Calculated properties

* KLiAl2Sb2 in P-6m2, no. 187: r2SCAN+rVV10 net spin moment 0.00 μB per atom
* MoGeSi in P4/nmm, no. 129: DFT (r2SCAN) net spin moment 0.00 μB per atom
* Zr3IrGa5 in P-62m: DFT (r2SCAN) net spin moment 0.00 μB per atom
* NaSeH in R3m, no. 160: r2SCAN+rVV10 net spin moment 0.00 μB per atom
* aluminum tetraoxycarbide in Cmc2_1, no. 36: hybrid DFT (HSE06) net spin moment 0.00 μB per atom
* SrCuH in R-3m, no. 166: DFT (r2SCAN) net spin moment 0.00 μB per atom
* Li3Sc(BO3)2 in C2, no. 5: DFT (PBEsol) net spin moment 0.00 μB per atom
* LaYBiO2 in C2/m, no. 12: r2SCAN+rVV10 net spin moment 0.00 μB per atom